formula; space group; system; theory; remark; result
TiP2S6; No. 43; neutral V_Ti, relative to the pure elements, supercell of 36 atoms; SCAN; doubtful: it includes the strain energy of another functional's geometry; defect formation energy 7.45 eV
tantalum molybdenum nitride (Ta3Mo3N4); No. 99; (1 1 0) surface plane, d_slab = 4.3 Å; DFT (PBE); -; "average nearest-neighbour interatomic distance 2.105 Å; film thickness measured between the outermost atomic centers 2.528 Å; minimum atomic pair distance r_min 2.048 Å"
RuCoNiAl intermetallic; No. 216; (1 1 0) surface plane, d_slab = 6.1 Å; DFT (PBEsol); doubtful; net spin moment 0.53 μB/atom
L12 Pd3Au; Pm-3m; -; DFT (PBE); doubtful; DOS within ~0.4 eV of EF 1.187 states/eV per atom